crystal & space group & functional & formation enthalpy [eV atom⁻¹] \\
\hline
In3PAs2 & Imm2 & LDA & -0.2 \\